Simulation summary

We ran r2SCAN on the (110) surface of Hf4MnRh3 (space group P4/mmm) (11.4 Å film) and found that its electronic DOS in a window of about ±0.2 eV centered on the Fermi energy is 0.538 states/eV per atom.
We ran r2SCAN+SOC on a (0001)-oriented hexagonal Mg3Hf3Zr surface (space group P63/m, hexagonal) (4.9 Å thick layer) and found that its electronic DOS in a window of about ±0.2 eV centered on the Fermi energy is 1.092 states/eV per atom.
When a (11-20)-oriented trigonal NiAgCu2Al6 surface (space group P3m1, trigonal) (8.3 Å thick layer) is calculated with LDA, the electronic DOS in a window of about ±0.2 eV centered on the Fermi energy is 0.259 states/eV per atom.
When the (001) surface of ScHfAg (space group Pnma) (12.1 Å film) is calculated with PBEsol, the electronic DOS in a window of about ±0.2 eV centered on the Fermi energy is 1.679 states/eV per atom.
When the (100) surface of Ti3Au4Al (space group I4/mmm) (11.0 Å film) is calculated with r2SCAN, the electronic DOS in a window of about ±0.2 eV centered on the Fermi energy is 0.660 states/eV per atom, the near-E_F spin polarization is 21.99 % and the maximum atom-resolved spin moment is 1.084 μB.
We ran r2SCAN on the (10-10) surface of TiNbMo4Ru2 (space group R-3m) (5.1 Å film) and found that its electronic DOS in a window of about ±0.2 eV centered on the Fermi energy is 1.150 states/eV per atom.
We ran r2SCAN on hexagonal HfNbCSn (space group P63mc, hexagonal) and found that its electronic DOS in a window of about ±0.2 eV centered on the Fermi energy is 0.509 states/eV per atom.
We ran HSEsol on a (100)-oriented orthorhombic ZrNbSb surface (space group Pnma, orthorhombic) (7.3 Å thick layer) and found that its electronic DOS in a window of about ±0.2 eV centered on the Fermi energy is 0.552 states/eV per atom.
We ran LDA on a (100)-oriented tetragonal FePt2Ni surface (space group I-4m2, tetragonal) (9.3 Å thick layer) and found that its electronic DOS in a window of about ±0.2 eV centered on the Fermi energy is 1.254 states/eV per atom, its near-E_F spin polarization is -41.95 % and its maximum atom-resolved spin moment is 3.061 μB.
When a (100)-oriented monoclinic Au3Ag8 surface (space group C2/m, monoclinic) (4.4 Å thick layer) is calculated with r2SCAN+SOC (remark: doubtful), the electronic DOS in a window of about ±0.2 eV centered on the Fermi energy is 0.304 states/eV per atom.
When tetragonal Nb5Mo4 (space group I4/mmm, tetragonal) is calculated with HSE06, the electronic DOS in a window of about ±0.2 eV centered on the Fermi energy is 0.594 states/eV per atom.
When a (001)-oriented triclinic SrCa3Rh surface (space group P-1, triclinic) (21.1 Å thick layer) is calculated with r2SCAN+SOC, the electronic DOS in a window of about ±0.2 eV centered on the Fermi energy is 0.642 states/eV per atom.
We ran PBEsol on a (101)-oriented tetragonal Sc2Sb surface (space group P4/nmm, tetragonal) (14.7 Å thick layer) and found that its electronic DOS in a window of about ±0.2 eV centered on the Fermi energy is 1.288 states/eV per atom.
When a (001)-oriented tetragonal NbMo2 surface (space group I4/mmm, tetragonal) (4.8 Å thick layer) is calculated with LDA, the electronic DOS in a window of about ±0.2 eV centered on the Fermi energy is 2.142 states/eV per atom.
We ran HSE06 on a (001)-oriented orthorhombic BaSr2Pd surface (space group Cmcm, orthorhombic) (5.2 Å thick layer) and found that its electronic DOS in a window of about ±0.2 eV centered on the Fermi energy is 0.693 states/eV per atom.
When rhombohedral Rh3Al4 (space group R-3m, rhombohedral) is calculated with PBEsol, the electronic DOS in a window of about ±0.2 eV centered on the Fermi energy is 0.473 states/eV per atom, the isotropic shear modulus μ (Hill approximation) is 73.35 GPa, the VRH Young's modulus is 192.6 GPa, the elastic tensor component C11 is 292.9 GPa, the elastic tensor component C12 is 118.5 GPa and the elastic tensor component C13 is 111.3 GPa.
When a (001)-oriented tetragonal Ca4Sn2N surface (space group I41/amd, tetragonal) (7.2 Å thick layer) is calculated with LDA (remark: doubtful), the electronic DOS in a window of about ±0.2 eV centered on the Fermi energy is 0.652 states/eV per atom.
We ran r2SCAN on a (11-20)-oriented rhombohedral Sc4IrCoNi2 surface (space group R-3m, rhombohedral) (8.9 Å thick layer) and found that its electronic DOS in a window of about ±0.2 eV centered on the Fermi energy is 0.617 states/eV per atom.
We ran HSE06 on a (11-20)-oriented hexagonal TiAuAl surface (space group P63/mmc, hexagonal) (4.4 Å thick layer) and found that its electronic DOS in a window of about ±0.2 eV centered on the Fermi energy is 0.782 states/eV per atom.
We ran r2SCAN+SOC on a (100)-oriented orthorhombic TaNbNi surface (space group Fddd, orthorhombic) (3.8 Å thick layer) (remark: doubtful: the average over energy may be far from the value at the Fermi level itself, and can even change the other way) and found that its electronic DOS in a window of about ±0.2 eV centered on the Fermi energy is 1.207 states/eV per atom.
When a (100)-oriented tetragonal CuIn5 surface (space group I4/mcm, tetragonal) (7.0 Å thick layer) is calculated with WC, the electronic DOS in a window of about ±0.2 eV centered on the Fermi energy is 0.552 states/eV per atom.
When a (11-20)-oriented hexagonal BaPd2Ge surface (space group P63/mmc, hexagonal) (6.6 Å thick layer) is calculated with PBEsol, the electronic DOS in a window of about ±0.2 eV centered on the Fermi energy is 0.682 states/eV per atom.
We ran HSEsol on tetragonal ordered Hf2.5Ti0.5Rh2 (space group P4/mmm, tetragonal) and found that its electronic DOS in a window of about ±0.2 eV centered on the Fermi energy is 0.604 states/eV per atom.
When monoclinic Au2Cu3Al2 (space group C2/m, monoclinic) is calculated with HSE06, the electronic DOS in a window of about ±0.2 eV centered on the Fermi energy is 0.212 states/eV per atom.
We ran WC on a (100)-oriented orthorhombic copper germanide surface (6.2 Å thick layer) and found that its electronic DOS in a window of about ±0.2 eV centered on the Fermi energy is 0.391 states/eV per atom.
When a (001)-oriented monoclinic Zr5S2 surface (space group C2/c, monoclinic) (15.9 Å thick layer) is calculated with BEEF-vdW, the electronic DOS in a window of about ±0.2 eV centered on the Fermi energy is 0.837 states/eV per atom.
We ran r2SCAN on the (11-20) surface of BaHfAs2 (space group R-3m) (10.0 Å film) and found that its electronic DOS in a window of about ±0.2 eV centered on the Fermi energy is 0.151 states/eV per atom.
When a (110)-oriented orthorhombic LaGa4Al surface (space group Cmcm, orthorhombic) (8.6 Å thick layer) is calculated with r2SCAN+SOC (remark: doubtful), the electronic DOS in a window of about ±0.2 eV centered on the Fermi energy is 0.245 states/eV per atom.
We ran HSE06 on a (11-20)-oriented rhombohedral Sr2FeAuO6 surface (space group R-3, rhombohedral) (8.4 Å thick layer) (remark: not the ground state) and found that its electronic DOS in a window of about ±0.2 eV centered on the Fermi energy is 0.120 states/eV per atom, its near-E_F spin polarization is 98.66 % and its maximum atom-resolved spin moment is 3.245 μB.
When tetragonal VRh2Ga (space group P4/mmm, tetragonal) is calculated with r2SCAN+SOC, the electronic DOS in a window of about ±0.2 eV centered on the Fermi energy is 0.631 states/eV per atom and the mean Fermi velocity ⟨v_F⟩ is 4.659 10⁵ m/s.
We ran r2SCAN on a (11-20)-oriented hexagonal CaLaPd4Ga2 surface (space group P-6m2, hexagonal) (4.4 Å thick layer) and found that its electronic DOS in a window of about ±0.2 eV centered on the Fermi energy is 0.548 states/eV per atom.
We ran LDA on a (0001) film of TiCo3 (about 8 Å thick, with Ta for the outermost Ti) and found that its electronic DOS in a window of about ±0.2 eV centered on the Fermi energy is 1.140 states/eV per atom, its near-E_F spin polarization is -43.18 % and its maximum atom-resolved spin moment is 1.106 μB.